Calculated properties

low-density a-InGaZnO$_4$ model with ρ = 5.24 g·cm⁻³, O atom (bonded to 2 Ga and 1 Zn; 3.38 Å from the defect) at interstitial H (charge -1; as H on metal; nearest metals In at 1.9 Å, In at 2.1 Å, Ga at 3.1 Å, Ga at 3.1 Å and Zn at 3.4 Å) by r2SCAN meta-GGA (remark: such values missed their lab check; a learned potential made the glass; usually not the lowest form at this charge) → ¹⁷O C_Q 5.94 MHz, electric-field-gradient (EFG) asymmetry η 0.42
intermetallic NiAl [Pm$\bar{3}$m, cubic], vacancy-assisted tin migration, substitutional on the Al site, paired with V_Al by r2SCAN meta-GGA (remark: not checked against measurements) → impurity–vacancy binding energy (positive if attractive) 0.55 eV
silicon-doped tetragonal Hf$_{0.5}$Zr$_{0.5}$O$_2$ (P42/nmc) with 6.25% of cation sites taken by Si and 1.56% of O sites empty without charge compensation, relaxed lattice parameters and positions (zero stress), one Hf$_{15}$Zr$_{15}$Si$_2$O$_{63}$ SQS, no configurational averaging by r²SCAN+rVV10 (remark: the tetragonal cell is distorted, and is tetragonal only on average) → CN_eff(O) 3.0, d$_{mean}$(O), bond length 2.072 Å
the gas-phase reaction TeHCl → TeCl + H by r²SCAN-D4//PBE0-D3(BJ) (remark: spin-orbit coupling is treated only roughly) → bond dissociation enthalpy at 298 K 248.2 kJ mol⁻¹
TaF$_4$ adspecies on the Si termination of TaSi$_2$(10$\bar{1}$2) by RPBE//rev-vdW-DF2 (remark: the same calculation in rev-vdW-DF2 missed its lab check on binding energies) → adsorption Gibbs free energy ΔG$_{ads}$(T, p) at T = 200 °C and p = 10 Pa, harmonic approximation -0.12 eV, adsorption Gibbs free energy ΔG$_{ads}$(T, p) at T = 300 °C and p = 10 Pa, harmonic approximation 0.15 eV, adsorption Gibbs free energy ΔG$_{ads}$(T, p) at T = 400 °C and p = 10 Pa, harmonic approximation 0.42 eV
BH$_2$ on Ir(111) by RPBE//rev-vdW-DF2 (remark: the same calculation in rev-vdW-DF2 missed its lab check) → energy of formation from BH$_3$(g) and H$_2$(g) -1.75 eV
uncovered (0001) face of ruthenium, S atom (bonded to 3 Ru of the surface) of adsorbed atomic S, at a coverage of 0.99/nm² by r²SCAN ΔSCF on r²SCAN+rVV10 geometries → S 2p3/2 BE (vs. E$_F$, one-point calibration to experiment) 161.50 eV
hexagonal GaN, fluorine-fluorine pair (F$_{\mathrm{i}}$–F$_{\mathrm{i}}$), charge -2, atom: F with 5 Ga at 1.91 to 2.45 Å, 4 N at 2.42 to 2.46 Å and 1 F at 2.46 Å, part of the defect by r²SCAN ΔSCF (remark: such values missed their lab check, which had only other elements) → F 1s BE shift referenced to the fluorine-on-nitrogen defect with charge +2 -3.83 eV, F 1s initial-state CLS vs. F_N (q = +2) -4.33 eV, final-state contribution to the F 1s core-level shift relative to F on the N site in charge state +2 0.50 eV
wurtzite AlN with Ca on 8.33% of the cation sites and Si on 8.33% of the cation sites, stress-free, one quasi-random Al40Ca4Si4N48 cell by HSE06 on r²SCAN+rVV10 geometries (remark: this method missed its lab check) → theoretical E$_{gap}$ (counting any defect levels) 4.4 eV
aqueous Si–N bond cleavage in Si(NH$_2$)$_3$-NH$_2$ (Si3N4 cluster model) by H2O with the assistance of HF, 3 extra explicit H2O, [etchant] = 1 M, associative pathway by r²SCAN-D4/SMD//B3LYP-D4 (remark: this method missed its lab check) → relative Gibbs energy of the pre-reactive complex (25 °C, separated reactants as zero) -9.7 kJ mol⁻¹, G(TS1) − G(separated reactants) for Si–O formation at 25 °C 15.4 kJ mol⁻¹, ΔG(INT1, adduct) at 25 °C relative to separated reactants -17.6 kJ mol⁻¹, ΔG of the second intermediate vs. separated reactants (adduct, 25 °C) -16.2 kJ mol⁻¹, Gibbs free energy of TS2 (2 H transfers) relative to the separated reactants at 25 °C -7.1 kJ mol⁻¹, relative Gibbs energy of intermediate 3 (adduct, 25 °C, separated reactants = 0) -17.7 kJ mol⁻¹
diamond cubic Si [Fd-3m], Au on Si's site by HSE06 hybrid DFT → ZPL energy for hole capture by the -1 charge state 0.71 eV
LaCp3 adsorbed on α-cristobalite SiO2(101) with 4.9 single silanols per nm², coverage 0.61 × 10¹⁴ cm⁻², molecular state by rev-vdW-DF2//r²SCAN+rVV10 (remark: the same calculation in r2SCAN+rVV10 missed its lab check) → adsorption energy E$_{ads}$ (negative = exothermic) -1.41 eV
N vacancy near the interface of Si$_3$N$_4$ on polar Al$_{0.25}$Ga$_{0.75}$N surfaces, 1.4 Å into the Al0.25Ga0.75N from interface 1, the metal face, (0001), of Al0.25Ga0.75N against Si3N4, total charge +1, reaction: the N vacancy + H2 → 2 H on its cations by r2SCAN meta-GGA (remark: one path at one site in one model; the start was held apart, and is no minimum; a doubtful saddle; no saddle lies above both ends; not checked against measurements) → ΔE‡ (forward) 0.00 eV
an isolated pair of neutral Ru and Lu atoms, lowest electronic state found by scalar-relativistic r²SCAN → E(HOMO) at a distance of 0.8 Å -2.45 eV, E(HOMO) at a distance of 0.9 Å -2.63 eV, E(HOMO) at a distance of 1 Å -2.70 eV, E(HOMO) at a distance of 1.1 Å -2.75 eV, E(HOMO) at a distance of 1.2 Å -2.83 eV, E(HOMO) at a distance of 1.3 Å -2.96 eV
monoclinic Ga$_2$O$_3$, vacancy-mediated zirconium diffusion on the gallium sublattice, path: the lowest for long-range travel along one line, charge -2 by HSE06 hybrid DFT (remark: depends on the cell's size; a rival form or path lies close; not checked against measurements) → minimum eigenvalue of ΔP$_{ij}$ = P$_{ij}$(saddle) − ⟨P$_{ij}$(ground state)⟩, averaged over orientations, P being the elastic dipole tensor (positive for expansion) -5.9 eV, intermediate principal value of the saddle-point elastic dipole tensor relative to the orientation-averaged ground state (positive = expansive) -0.3 eV, largest principal value of the saddle-point elastic dipole tensor relative to the orientationally averaged ground-state dipole tensor (positive for lattice expansion) 16.2 eV
isolated neutral Kr–Cs diatomic system, lowest-lying state found, central collision (b = 0), energy in the centre-of-mass frame by scalar-relativistic Hartree-Fock (remark: not checked against measurements) → closest-approach distance at 1 eV 2.889 Å, closest-approach distance at 3 eV 2.509 Å, closest-approach distance at 10 eV 2.091 Å, closest-approach distance at 30 eV 1.703 Å, closest-approach distance at 100 eV 1.293 Å, closest-approach distance at 300 eV 0.971 Å
strontium nickel phosphide SrNi$_2$P$_4$ [Fddd, orthorhombic], r2SCAN-relaxed structure, a < b < c by LAK + Boltzmann transport with a constant mean free path (remark: the same calculation in r2SCAN missed its lab check) → Hall carrier concentration n$_H$ at 295 K (from the magnitude of the mean R$_H$) 6.08 ×10²² cm⁻³, Hall-effect mobility at 295 K per nm of carrier mean free path 0.403 cm2/V·s
supported Au_4 cluster on bare m-HfO$_2$($\bar{1}$11), unreacted adsorbed state by r²SCAN+rVV10 (remark: this method missed its lab check; the flat form isn't level) → energy of the heaped or upright form less the flat-lying form 0.11 eV
Sr$_3$Ti$_2$O$_7$ in the Ruddlesden-Popper structure with lanthanum on strontium sites and scandium on titanium sites (1 La and 1 Sc in 2 formula units), lowest arrangement found, stress-free, space group P1, the ideal Ruddlesden-Popper cell's axes a ≤ b by GGA-PBEsol (remark: the same calculation in r2SCAN+rVV10 missed its lab check; the cell is polar, so this may be a frozen ferroelectric's response) → frequency of the a-polarised soft phonon 91 cm-1, frequency of the b-polarised soft phonon 118 cm-1, soft TO mode frequency for E ∥ c 191 cm-1, soft-mode fraction of the ionic dielectric constant along a 0.24, soft-mode dielectric strength normalised to the sum over all polar phonons (E ∥ b) 0.19, soft-mode share of the c-axis lattice permittivity 0.17
the gas-phase abstraction Ir(acac)(cod) + OH → Ir(CH3C(O)CHC(CH2)O)(cod) + H2O, acac: acetylacetonate, cod: 1,5-cyclooctadiene by r²SCAN-D4//ωB97X-D3(BJ) (remark: the same calculation in ωB97M-V missed its lab check on activation energies; part of the path wasn't followed, so the barrier may be higher) → activation enthalpy ΔH‡ at 298 K for the doublet pathway from isolated reactants -53.8 kJ mol⁻¹
α-Al2O3 [R-3c], 300 K, relaxation-time approximation by PBEsol (partly with r²SCAN force constants) + Boltzmann transport (3- and 4-phonon and isotope scattering) → MFP at the 10% point of the phonon thermal conductivity accumulation function 6.1 nm, MFP at the 50% point of the phonon thermal conductivity accumulation function 51 nm, MFP at the 90% point of the phonon thermal conductivity accumulation function 640 nm
InN [P63mc], I2 stacking fault on (0001) by LDA on r²SCAN geometries (remark: the same calculation in r2SCAN missed its lab check) → fault energy per unit area 68.9 mJ/m²
Rh [Fm$\bar{3}$m, cubic], Al_Rh at the 1/2⟨110⟩ edge dislocation, b = 1/2⟨110⟩, line direction ⟨112⟩, slip plane (111), defect spacing of 9.3 Å along the line by GGA-PBEsol → nearest-neighbor distance of Al in the bulk 2.67 Å, Löwdin atomic charge on Al (bulk) -0.47 e
B-doped 4H-SiC (P6₃mc, 0.781% of C sites substituted, 3.8×10²⁰ cm⁻³), ordered array of neutral impurities on quasi-cubic (k) sites, 4 nearest-neighbor Si, pure host's r2SCAN lattice, local symmetry 3m, spin-orbit coupling neglected by TASK on r²SCAN geometries (remark: not checked against measurements; another form is close in energy, and other methods may prefer it; its carriers are neither clearly free nor bound; the valence band edge is ill-defined) → theoretical mean in-gap impurity-band position ⟨E$_{IB}$⟩ − E$_{VBM}$ (majority spin) 0.06 eV, theoretical energy of the in-gap impurity band bottom in the majority-spin channel with respect to the valence band edge -0.11 eV, theoretical upper edge of the majority-spin impurity band in the gap, measured from the valence band maximum 0.16 eV, in-gap impurity band filling (majority spin) 87 %, projection of the spin-up (majority) in-gap impurity band onto the B atom 12 %, fraction of the majority-spin in-gap impurity band localized on the nearest neighbors of B 12 %